InAs (F-43m) with S on 3.12% of the As sites (5.6×10²⁰ cm⁻³), periodic array of neutral dopants, at the undoped r2SCAN+rVV10 lattice, no spin-orbit coupling by DFT (r2SCAN) (remark: the same calculation in HSE06 missed its lab check) => ΔEBM (pristine host, rigid-band model, equal electron density) 1.426 eV, optical mass m_opt of the unperturbed host bands filled to the same electron concentration 0.237 m_0, ħω_p (unscreened, undoped host in the RBA, equal electron density) 1.80 eV